First-principles data

With HSE06, we obtain for substitutional Br on the O site in monoclinic Ga2O3 (charge +2, spin 1/2, on the O site with 3 Ga at a mean 1.91 Å, about C1 symmetry, nucleus: Ga with 6 O at 1.92 to 2.16 Å, 2.16 Å from the atom with the most spin) (remark: this charge is never the stable one) a quadrupole coupling eQVzz/h of ⁶⁹Ga of 23.2 MHz, a field-gradient asymmetry η of 0.50, a net spin on the atom (in its Voronoi cell) of -0.001 electrons, a net s spin on the atom (in its PAW sphere) of -0.003 electrons, a net p spin on the atom (in its PAW sphere) of -0.002 electrons and a net d spin on the atom (in its PAW sphere) of 0.003 electrons.
With PBEsol, we obtain for polar Pca2₁ HfO2 with cation-site fractions of 6.25% Y and 3.12% Mo (stress-free, one quasi-random Hf29Y2MoO64 cell, uniform polarization reversal with oxygen crossing the cation planes, through Pbcm) (remark: the same calculation in r2SCAN+rVV10 missed its lab check; real films switch at far lower fields) an intrinsic coercive field from the path's steepest slope (forward) of 18.5 MV/cm and an intrinsic coercive field from the path's steepest slope (backward) of 18.6 MV/cm.
Calculations on the band of the C-O stretch of CO bonded to Mo (the higher in wavenumber of 2 such; one mode per cell) at the reacting site after the step Mo(CO)6 → Mo(CO)5* + CO* on clean Cu(111) surface (0.9 nm² cell) with rev-vdW-DF2 (remark: such values missed their lab check in r2SCAN+rVV10; the product may have lower forms) yield a harmonic wavenumber of 2049 cm-1.
With PBEsol on rescaled r2SCAN geometries, we obtain for an excess nitrogen atom in a-Ta50Si20N30 (in one cell, at the most stable site, with nearby atoms Si 1.72, Ta 2.03, Ta 2.15, Ta 2.16 Å away, without zero-point energy) (remark: not checked against measurements; a learned potential made the glass) a solution energy at the most stable site (per atom, from N2 gas) of -1.10 eV.
With RPBE, we obtain for Ca diffusion along the Σ5 (210)[001] symmetric tilt grain boundary in fcc Rh (remark: the same calculation in r2SCAN missed its lab check) a segregation energy from its most stable site in bulk Rh (negative if bound) of -1.93 eV.
With rev-vdW-DF2, we obtain for the transition state for N diffusion into Al/Ni-terminated NiAl(110) (the most weakly bound atom of an adsorbed layer of 5.7 N atoms/nm² (4 per cell), with the others left on the surface, between its most stable site up to 2.15 Å deep and that 2.15 to 4.3 Å deep) a largest displacement of a host atom (in the cell, from all its N atoms together) of 0.52 Å and a strain energy of the host lattice (in the cell, from all its N atoms together) of 2.41 eV.
With r2SCAN+rVV10 on rescaled r2SCAN geometries, we obtain for the bound C–vacancy pair, with the vacancy on the O site, in RuO2 (P42/mnm) (remark: not checked against measurements; run without spin, though r2SCAN would give the crystal moments) a log10 of the vacancies per host atom needed to trap half of the C (100 °C) of -38.3, a log10 of the vacancies per host atom needed to trap half of the C (400 °C) of -21.4 and a log10 of the vacancies per host atom needed to trap half of the C (800 °C) of -13.6.
Calculations on diffusion of the interstitial H in bulk C11b MoSi2 with PBEsol (remark: not checked against measurements) yield a migration barrier of 0.42 eV.
Calculations on the etch step (*Si)(*SiH)SiI2 + I2(g) → (*Si)SiI3 + *SiHI (I2 breaking the Si-Si chain bond; once the site has reacted with 1 HI) on (110) surface of silicon with every outermost atom terminated by a single hydrogen atom (1.25 nm² cell) with r2SCAN+rVV10 (remark: its k-points omit Γ, so the gap may be too wide) yield a highest occupied level of the slab (before the step, relative to vacuum) of -5.56 eV and a lowest unoccupied level of the slab (before the step, relative to vacuum) of -3.80 eV.
With r²SCAN, we obtain for La on Al's site next to a vacancy of Al in α-Al2O3 (R-3c) (charge -3) a Bader charge of O (one atom 4.4 Å from the defect's centre) of -1.65 e, a Bader charge of O (one atom 4.5 Å from the defect's centre) of -1.64 e, a Bader charge of O (one atom 4.7 Å from the defect's centre) of -1.61 e and a Bader charge of Al (one atom 5.1 Å from the defect's centre) of 2.51 e.
With r2SCAN+rVV10//rev-vdW-DF2, we obtain for solid C4N4S4Si (SMILES S=C=N[Si](N=C=S)(N=C=S)N=C=S) (molecular crystal, space group I41/a, 8 formula units per primitive cell) (remark: the same calculation in rev-vdW-DF2 missed its lab check on differences between like compounds) a static sublimation energy (no vibrations) of 113.8 kJ/mol and a sublimation enthalpy at 298 K of 109.6 kJ/mol.
With PBEsol (partly with r2SCAN force constants) + T-matrix and Boltzmann transport, we obtain for interstitial Cl in 4H-SiC (P63mc) (4H polytype, charge +1, no free-carrier scattering, 1e20 defects/cm³, averaged over directions) (remark: the same calculation in r2SCAN missed its lab check on dopants that give free carriers; the defect's scattering is probably a little low) a lattice thermal conductivity at 200 K of 350 W/(m K), a lattice thermal conductivity at 400 K of 142 W/(m K) and a lattice thermal conductivity at 600 K of 95.7 W/(m K).
Calculations on an H atom (neighbours Zn at 1.61 Å (which has 3 O), Zn at 1.80 Å (4 O); nearest O at 2.60 and 2.74 Å) at an O vacancy with one H 2.5 Å away (charge -1; as H on metal; the missing O was bonded to 1 Ga and 2 Zn; the metals nearest to the vacant site are Zn at 1.3 Å, Ga at 1.7 Å, Ga at 2.8 Å, Zn at 2.9 Å and Zn at 3.4 Å) in amorphous In-Ga-Zn oxide (In:Ga:Zn = 1:3:6) with LAK on r2SCAN geometries (remark: such values missed their lab check, which had only other elements; a learned potential made the glass; metals trap two of the electrons, and in HSE06 such forms are almost never as stable as charge +1) yield a quadrupole coupling C_Q of ²H of 0.052 MHz and a field-gradient asymmetry η of 0.72.
Calculations on aqueous-phase [Ca(C2H7O7P2)(H2O)5]+ (distorted pentagonal bipyramidal, singlet, ligand bound by 2 phosphoryl O, protonated at alcohol O and phosphoryl O ×3; ligand, in any protonation state: 1-hydroxyethane-1,1-diphosphonate) with ωB97M-V/SMD//B3LYP-D4 with no outer waters yield an intrinsic atomic orbital charge on Ca of 1.76 e, an intrinsic atomic orbital charge on the 1-hydroxyethane-1,1-diphosphonate ligand of -0.85 e, a mean intrinsic atomic orbital charge per water ligand of 0.02 e and an intrinsic atomic orbital charge on the most positive H of 0.449 e.
With PBEsol, we obtain for barium-doped ZrO2, monoclinic P21/c polymorph, 6.25% cation-site substitution, 3.12% of O sites vacant as compensation (clamped to the polar phase's (111) plane at -2% biaxial strain, in its own lowest orientation, one quasi-random Zr30Ba2O62 cell) (remark: not checked against measurements) an energy relative to the polar Pca21 film of 27.7 meV per formula unit.
Calculations on an O atom (neighbours Ga at 1.82 Å (which has 4 O), Ga at 1.89 Å (5 O), Zn at 1.97 Å (5 O)) in amorphous InGaZnO_x (In/Ga/Zn molar ratio 1/3/2) (defect-free, quenched sample 6, 1 eV broadening, energy scale calibrated to ZnO's measured peak) with r2SCAN with half a core hole (remark: not checked against measurements; a learned potential made the glass) yield a peak cross-section of the O K-edge absorption (1st of 2 peaks) of 1.21 Mb and a peak cross-section of the O K-edge absorption (2nd of 2 peaks) of 0.73 Mb.
With rev-vdW-DF2, we obtain for an antiparallel bilayer of H-WTe2 on PtS2 in AbC BaB stacking (sites lettered from the bottom, anions in capitals, strained to a common lattice) (remark: not checked against measurements) a valence band maximum relative to the vacuum above of -4.920 eV and a conduction band minimum relative to the vacuum above of -4.494 eV.
With HISS, we obtain for substitutional Mo on the Al site in AlN (net spin 2 μB at charge +1 and 1 μB at charge 0) (remark: the spin is unsure; such values missed their lab check) a vertical emission energy if radiative (electron capture at charge +1) of 1.64 eV, a vertical photoionization energy (electron release from charge 0) of 3.24 eV, a vertical emission energy if radiative (hole capture at charge 0) of 3.38 eV and a vertical photoionization energy (hole release from charge +1) of 4.98 eV.
Calculations on the reaction CuCl* + Al* → AlCl* + Cu* on Al/Cu-terminated η2-CuAl(001) (axes b < c < a) with optB88-vdW//rev-vdW-DF2 (remark: this method puts whole depositions too far uphill) yield a reaction energy (each species adsorbed separately) of 0.30 eV.
Calculations on the SiO2 cluster model Si(OSiH3)(OH)2-OSiH3 in the intermediate state of its Si–O bond-breaking reaction with OH⁻ in water (4 further explicit waters, etchant at 1 mol/L, associative path; at this point: adduct) with ωB97M-V/SMD//B3LYP-D4 yield a Si-O Wiberg bond order (bond to the leaving group) of 0.51, an intrinsic atomic orbital charge on the central Si of 1.85 e and an intrinsic atomic orbital charge on the leaving O of -1.02 e.
Calculations on an O atom (bonded to 2 In and 1 Zn; 3.27 Å from the defect) at an O vacancy holding one H (charge +1; as H on metal; the missing O was bonded to 4 In; nearest metals In at 2.1 Å, In at 2.2 Å, In at 2.4 Å, In at 2.7 Å and Zn at 3.0 Å) in amorphous In-Ga-Zn oxide (In:Ga:Zn = 2:1:3) with HSE06 on r2SCAN geometries (remark: such values missed their lab check; a learned potential made the glass) yield a quadrupole coupling C_Q of ¹⁷O of 4.81 MHz.
Calculations on the reaction W(CH3)Br4* + H* → WBr4* + CH4* on the W(110) surface with optB88-vdW//rev-vdW-DF2 (remark: the same calculation in rev-vdW-DF2 missed its lab check; the barrier may be far too high, as the path may not begin at the reactant's lowest pose; the path's real top is probably higher; only an estimate, as no saddle converged) yield an activation barrier from the separately adsorbed reactants of 0.77 eV.
With r²SCAN, we obtain for a Zn atom (bonded to 4 O at 1.91 to 2.01 Å) (the higher in coupling of 2 such) in a-InZnO (In:Zn = 1:5) (defect-free, quenched sample 3) (remark: such values missed their lab check; a learned potential made the glass) a quadrupole coupling C_Q of ⁶⁷Zn of 18.9 MHz and a field-gradient asymmetry η of 0.41.
Calculations on 2H-MoS2 (P63/mmc) with P on 1.56% of the S sites (5.8×10²⁰ cm⁻³) (bulk layered crystal, periodic array of neutral dopants, at the undoped r2SCAN+rVV10 lattice) with r2SCAN+rVV10 (remark: not checked against measurements) yield a mean linear lattice strain if the cell were freed of -0.141 %, a lattice strain along c if the cell were freed of -0.709 %, a lattice strain perpendicular to c if the cell were freed of 0.142 %, a linear lattice strain per dopant density of -2.45 Å³ and a calculated change in the band gap from the dopants' lattice strain alone of -0.041 eV.
Calculations on gaseous Te(tBu)2 (name: bis(tert-butyl)tellurium) with binary-encounter-Bethe (BEB) theory on G0W0 levels//ωB97X-D3(BJ) (remark: this method missed its lab check) yield a peak total electron-impact ionization cross section of 30.0 Å².
Calculations on an ordered monolayer of the sulfonic acid C6H6O3S (R-SO3H → RSO3* + ½ H2, R = phenyl) on bare RuAl(110) (3.99 molecules per nm², 2 per cell) with BEEF-vdW on rev-vdW-DF2 geometries (remark: not checked against measurements; r2SCAN+rVV10's magnetism here may be an artefact) yield a reaction energy per molecule (from the uncoated surface and the gas, negative if favourable) of -1.59 eV and a work function of the uncoated surface of 4.91 eV.
Calculations on P on Te's site next to interstitial H in ZnTe (F-43m) (in its lowest form at each charge) with HSE06 (remark: not checked against measurements) yield a lowest principal value of the elastic dipole (positive if it expands the crystal) (charge 0) of -2.1 eV, a middle principal value of the elastic dipole (positive if it expands the crystal) (charge 0) of -2.1 eV and a highest principal value of the elastic dipole (positive if it expands the crystal) (charge 0) of 0.9 eV.
With r²SCAN, we obtain for I migration by the interstitial mechanism in RhSi (Pnma) (at rest I takes a site of Si and pushes that atom out, at the highest saddle for diffusion along [010], I next to 5 Rh and 4 Si, host Rh/Si displaced off the lattice sites) a vibrational energy ħω of I in the fixed host (lower of two modes across the path) of 18 meV and a vibrational energy ħω of I in the fixed host (higher of two modes across the path) of 24 meV.
Calculations on Ni(CH2CHCH2)Cp adsorbed on Ni-terminated δ-Ni2Si(100) (axes b < a < c) precovered with 1.9 CH2CHCH2 per nm² (1.05 nm² cell) with r2SCAN+rVV10//rev-vdW-DF2 (remark: the same calculation in rev-vdW-DF2 missed its lab check on clean surfaces) yield a formation energy (against Ni(CH2CHCH2)Cp(g)) of -2.31 eV.
With transition-state theory with Eckart tunneling on r2SCAN-D4//ωB97X-D3(BJ), we obtain for SiHF3 + BH3 → SiH2F2 + BH2F (gas-phase ligand exchange) (remark: not checked against measurements) a log10 of the rate constant in cm³ molecule⁻¹ s⁻¹ (100 °C, high-pressure limit) of -20.1, a log10 of the rate constant in cm³ molecule⁻¹ s⁻¹ (200 °C, high-pressure limit) of -18.6, a log10 of the rate constant in cm³ molecule⁻¹ s⁻¹ (300 °C, high-pressure limit) of -17.6 and a log10 of the rate constant in cm³ molecule⁻¹ s⁻¹ (400 °C, high-pressure limit) of -16.9.
Calculations on a Ga atom (bonded to 4 O; 3.88 Å from the defect) at an O vacancy (charge 0; the missing O was bonded to 3 Ga; nearest metals Ga at 1.6 Å, Ga at 1.7 Å, Ga at 2.4 Å, Zn at 3.0 Å and Zn at 3.4 Å) in a-GaZnO (Ga:Zn = 1:1) with LAK on r2SCAN geometries (remark: such values missed their lab check; a learned potential made the glass) yield a quadrupole coupling C_Q of ⁷¹Ga of 22.5 MHz.
Calculations on a bilayer of PtSSe (S-Pt-Se from the bottom) on PtSSe (Se-Pt-S from the bottom) in AcB CbA stacking (sites lettered from the bottom, anions in capitals) with optB86b-vdW (remark: not checked against measurements) yield an interlayer shear mode of rigid layers of 12.0 cm-1 and an interlayer breathing mode of rigid layers of 28.9 cm-1.